First-principles data

Calculations on the band of the symmetric Si-C stretch of CH3 bonded to Si (mixed with the symmetric Si-O stretch of O bonded to two Si; one mode per cell) at the reacting site after the step O-H* + SiMe3(NMe2) → O-SiMe3* + HNMe2 on α-quartz SiO2(0001) with 9.7 geminal silanols per nm² (1.4 nm² cell) with PBEsol (remark: the product may have lower forms) yield an avg. bond length (stretching bonds) of 1.862 Å.